According to r²SCAN+rVV10, C9H6N2O (P-1) has a per-atom electron population of the occupied C(2p) states of 2.7, a mean energy of the filled carbon 2p states measured from the valence band edge of -4.88 eV, a per-atom electron population of the occupied H(1s) states of 0.7, a mean energy of the filled hydrogen 1s states measured from the valence band edge of -5.59 eV, a per-atom electron population of the occupied O(2p) states of 4.3 and a mean energy of the filled oxygen 2p states measured from the valence band edge of -4.91 eV.
At the r²SCAN level, Ag3 Ca2 Pd1 (Cm) shows a per-atom electron population of the occupied Pd(4d) states of 9.7, an occupied Pd 4d band center relative to the Fermi level of -2.42 eV, a per-atom electron population of the occupied Ag(4d) states of 9.9 and an occupied Ag 4d band center relative to the Fermi level of -4.91 eV.
At the r²SCAN+rVV10 level, Cl7 In1 K2 Mg2 (I4/mmm) shows a per-atom electron population of the occupied K(3p) states of 6.0, a mean energy of the filled potassium 3p states measured from the valence band edge of -12.13 eV, a per-atom electron population of the occupied In(5s) states of 2.0, a mean energy of the filled indium 5s states measured from the valence band edge of -1.53 eV, a per-atom electron population of the occupied In(5p) states of 0.7 and a per-atom electron population of the occupied Cl(3p) states of 5.7.
At the r²SCAN level, Ag2 Ba3 Pt2 Zn4 (P-3m1) shows a per-atom electron population of the occupied Zn(3d) states of 10 and an occupied Zn 3d band center relative to the Fermi level of -7.51 eV.
At the r²SCAN+rVV10 level, In2Te3 (P-3m1) shows a per-atom electron population of the occupied In(5s) states of 1.2, an occupied In 5s band center relative to the Fermi level of -5.55 eV, a per-atom electron population of the occupied In(5p) states of 1.8, a per-atom electron population of the occupied Te(5s) states of 1.7, an occupied Te 5s band center relative to the Fermi level of -10.64 eV and a per-atom electron population of the occupied Te(5p) states of 4.3.
According to r²SCAN+rVV10, C14H8Br6 (P-1) has a per-atom electron population of the occupied C(2p) states of 3.0, a per-atom electron population of the occupied H(1s) states of 0.7, a mean energy of the filled hydrogen 1s states measured from the valence band edge of -6.05 eV, a per-atom electron population of the occupied Br(4p) states of 5.1 and a mean energy of the filled bromine 4p states measured from the valence band edge of -2.39 eV.
According to r²SCAN, B6 Nd2 Re3 (C2/c) has a per-atom electron population of the occupied Nd(5d) states of 2.2, an occupied Nd 5d band center relative to the Fermi level of -3.12 eV, a per-atom electron population of the occupied Re(5d) states of 5.8, an occupied Re 5d band center relative to the Fermi level of -3.25 eV, a per-atom electron population of the occupied B(2p) states of 2.4 and an occupied B 2p band center relative to the Fermi level of -4.43 eV.
At the r²SCAN level, F6 S2 Sn1 Zn3 (P-3m1) shows a per-atom electron population of the occupied Zn(3d) states of 10, a mean energy of the filled zinc 3d states measured from the valence band edge of -4.72 eV, a per-atom electron population of the occupied Sn(5s) states of 0.5, a mean energy of the filled tin 5s states measured from the valence band edge of -7.44 eV, a per-atom electron population of the occupied Sn(5p) states of 0.7 and a mean energy of the filled tin 5p states measured from the valence band edge of -4.88 eV.
According to r²SCAN, P1 Sc3 Te2 (C2/c) has a per-atom electron population of the occupied Sc(3d) states of 1.9, an occupied Sc 3d band center relative to the Fermi level of -2.85 eV, a per-atom electron population of the occupied P(3p) states of 4.1, an occupied P 3p band center relative to the Fermi level of -3.52 eV, a per-atom electron population of the occupied Te(5s) states of 1.7 and an occupied Te 5s band center relative to the Fermi level of -12.60 eV.
According to r²SCAN+rVV10, Rb2NaCmBr6 (Fm-3m) has a per-atom electron population of the occupied Rb(4p) states of 6.0, a mean energy of the filled rubidium 4p states measured from the valence band edge of -9.70 eV, a per-atom curium 6d orbital population (occupied states) of 1.9, a per-atom curium 5f orbital population (occupied states) of 7.1, an occupied Cm 5f band center relative to the VBM of -1.55 eV and a per-atom electron population of the occupied Br(4p) states of 5.5.
According to r²SCAN, Co8 Mn1 S8 (Fm-3m) has a per-atom electron population of the occupied Co(3d) states of 7.8, an occupied Co 3d band center relative to the Fermi level of -2.16 eV, a per-atom electron population of the occupied Mn(3d) states of 5.4, an occupied Mn 3d band center relative to the Fermi level of -3.42 eV, a per-atom electron population of the occupied S(3p) states of 4.6 and an occupied S 3p band center relative to the Fermi level of -5.36 eV.
According to r²SCAN, Ca2 In3 Pd1 (P63/mmc) has a per-atom electron population of the occupied Pd(4d) states of 9.4, an occupied Pd 4d band center relative to the Fermi level of -2.98 eV, a per-atom electron population of the occupied In(5s) states of 1.2, an occupied In 5s band center relative to the Fermi level of -5.75 eV, a per-atom electron population of the occupied In(5p) states of 2.6 and an occupied In 5p band center relative to the Fermi level of -2.60 eV.
According to r²SCAN+U, Cr2 Mn3 Ni1 O24 P6 (P1) has a per-atom electron population of the occupied Ni(3d) states of 8.2, a mean energy of the filled nickel 3d states measured from the valence band edge of -2.67 eV, a per-atom electron population of the occupied Mn(3d) states of 4.8, a mean energy of the filled manganese 3d states measured from the valence band edge of -4.40 eV, a per-atom electron population of the occupied Cr(3d) states of 4.0 and a mean energy of the filled chromium 3d states measured from the valence band edge of -3.46 eV.
At the r²SCAN+rVV10 level, Ag1 Cl5 K1 Zn1 (C2/c) shows a per-atom electron population of the occupied Cl(3p) states of 5.6 and a mean energy of the filled chlorine 3p states measured from the valence band edge of -2.02 eV.
At the r²SCAN level, Co1 Pt9 Zr2 (P4/mmm) shows a per-atom electron population of the occupied Zr(4d) states of 2.9, an occupied Zr 4d band center relative to the Fermi level of -3.82 eV, a per-atom electron population of the occupied Co(3d) states of 7.4, an occupied Co 3d band center relative to the Fermi level of -3.22 eV, a per-atom electron population of the occupied Pt(5d) states of 9.0 and an occupied Pt 5d band center relative to the Fermi level of -3.59 eV.
According to r²SCAN, Au1 In4 Rh5 (P4/mmm) has a per-atom electron population of the occupied Rh(4d) states of 8.5, an occupied Rh 4d band center relative to the Fermi level of -2.24 eV, a per-atom electron population of the occupied Au(5d) states of 9.7, an occupied Au 5d band center relative to the Fermi level of -3.95 eV, a per-atom electron population of the occupied In(5s) states of 1.0 and an occupied In 5s band center relative to the Fermi level of -6.82 eV.